DFT results

r²SCAN predicts that the gallium aluminum oxide GaAlO3 in Pna2_1 has a vibrational free energy (50 K) of 81 meV/atom, a vibrational free energy (100 K) of 81 meV/atom, a vibrational free energy (200 K) of 75 meV/atom, a vibrational free energy (298 K) of 64 meV/atom, a vibrational free energy (600 K) of -5 meV/atom and a vibrational free energy (1000 K) of -149 meV/atom.
r²SCAN predicts that the zirconium ruthenium carbide ZrRu3C in Pm-3m has a vibrational free energy (50 K) of 48 meV/atom, a vibrational free energy (100 K) of 46 meV/atom, a vibrational free energy (200 K) of 33 meV/atom, a vibrational free energy (298 K) of 11 meV/atom, a vibrational free energy (600 K) of -98 meV/atom and a vibrational free energy (1000 K) of -299 meV/atom.
r²SCAN predicts that intermetallic CaCu2Sn2 in C2/m has a vibrational free energy (50 K) of 24 meV/atom, a vibrational free energy (100 K) of 18 meV/atom, a vibrational free energy (200 K) of -5 meV/atom, a vibrational free energy (298 K) of -40 meV/atom, a vibrational free energy (600 K) of -192 meV/atom and a vibrational free energy (1000 K) of -452 meV/atom.
r2SCAN+rVV10 gives Bi2Se2S in R3m a vibrational free energy (50 K) of 20 meV/atom, a vibrational free energy (100 K) of 14 meV/atom, a vibrational free energy (200 K) of -14 meV/atom, a vibrational free energy (298 K) of -53 meV/atom, a vibrational free energy (600 K) of -218 meV/atom and a vibrational free energy (1000 K) of -496 meV/atom.
r²SCAN predicts that the calcium nickel silicide CaNiSi2 in Cmcm has a vibrational free energy (50 K) of 43 meV/atom, a vibrational free energy (100 K) of 42 meV/atom, a vibrational free energy (200 K) of 30 meV/atom, a vibrational free energy (298 K) of 8 meV/atom, a vibrational free energy (600 K) of -100 meV/atom and a vibrational free energy (1000 K) of -300 meV/atom.
r²SCAN predicts that SrCaGa2N2 in P4mm has a vibrational free energy (50 K) of 44 meV/atom, a vibrational free energy (100 K) of 41 meV/atom, a vibrational free energy (200 K) of 26 meV/atom, a vibrational free energy (298 K) of 1 meV/atom, a vibrational free energy (600 K) of -116 meV/atom and a vibrational free energy (1000 K) of -329 meV/atom.
r²SCAN gives the potassium cadmium fluoride K6CdF8 in Fm-3m a vibrational free energy (50 K) of 33 meV/atom, a vibrational free energy (100 K) of 29 meV/atom, a vibrational free energy (200 K) of 11 meV/atom, a vibrational free energy (298 K) of -17 meV/atom, a vibrational free energy (600 K) of -147 meV/atom and a vibrational free energy (1000 K) of -379 meV/atom.
r²SCAN gives AgSiP in R3m a vibrational free energy (50 K) of 45 meV/atom, a vibrational free energy (100 K) of 40 meV/atom, a vibrational free energy (200 K) of 21 meV/atom, a vibrational free energy (298 K) of -8 meV/atom, a vibrational free energy (600 K) of -133 meV/atom and a vibrational free energy (1000 K) of -358 meV/atom.
r2SCAN+rVV10 predicts that K2NiAs2 in Cmcm has a vibrational free energy (50 K) of 24 meV/atom, a vibrational free energy (100 K) of 19 meV/atom, a vibrational free energy (200 K) of -6 meV/atom, a vibrational free energy (298 K) of -41 meV/atom, a vibrational free energy (600 K) of -195 meV/atom and a vibrational free energy (1000 K) of -457 meV/atom.
r²SCAN gives SrAl4Sb2O12 in I4/m a vibrational free energy (50 K) of 82 meV/atom, a vibrational free energy (100 K) of 81 meV/atom, a vibrational free energy (200 K) of 75 meV/atom, a vibrational free energy (298 K) of 64 meV/atom, a vibrational free energy (600 K) of -5 meV/atom and a vibrational free energy (1000 K) of -150 meV/atom.
r²SCAN gives Ag2HgGeS4 in Pc a vibrational free energy (50 K) of 30 meV/atom, a vibrational free energy (100 K) of 23 meV/atom, a vibrational free energy (200 K) of -2 meV/atom, a vibrational free energy (298 K) of -37 meV/atom, a vibrational free energy (600 K) of -189 meV/atom and a vibrational free energy (1000 K) of -448 meV/atom.
r²SCAN predicts that Zn5SeS4 in I-4m2 has a vibrational free energy (50 K) of 37 meV/atom, a vibrational free energy (100 K) of 33 meV/atom, a vibrational free energy (200 K) of 16 meV/atom, a vibrational free energy (298 K) of -11 meV/atom, a vibrational free energy (600 K) of -136 meV/atom and a vibrational free energy (1000 K) of -361 meV/atom.
r2SCAN+rVV10 predicts that the barium telluride Ba2Te3 in P-1 has a vibrational free energy (50 K) of 13 meV/atom, a vibrational free energy (100 K) of 3 meV/atom, a vibrational free energy (200 K) of -33 meV/atom, a vibrational free energy (298 K) of -81 meV/atom, a vibrational free energy (600 K) of -272 meV/atom and a vibrational free energy (1000 K) of -585 meV/atom.
r2SCAN+U gives the sodium cobalt ruthenium chloride NaCoRuCl6 in C2 a vibrational free energy (50 K) of 33 meV/atom, a vibrational free energy (100 K) of 29 meV/atom, a vibrational free energy (200 K) of 10 meV/atom, a vibrational free energy (298 K) of -19 meV/atom, a vibrational free energy (600 K) of -152 meV/atom and a vibrational free energy (1000 K) of -387 meV/atom.
r²SCAN gives the iron boride Fe5B3 in I4/mcm a vibrational free energy (50 K) of 65 meV/atom, a vibrational free energy (100 K) of 64 meV/atom, a vibrational free energy (200 K) of 57 meV/atom, a vibrational free energy (298 K) of 42 meV/atom, a vibrational free energy (600 K) of -39 meV/atom and a vibrational free energy (1000 K) of -203 meV/atom.
r²SCAN gives HfFeIrGa in F-43m a vibrational free energy (50 K) of 31 meV/atom, a vibrational free energy (100 K) of 27 meV/atom, a vibrational free energy (200 K) of 10 meV/atom, a vibrational free energy (298 K) of -19 meV/atom, a vibrational free energy (600 K) of -150 meV/atom and a vibrational free energy (1000 K) of -383 meV/atom.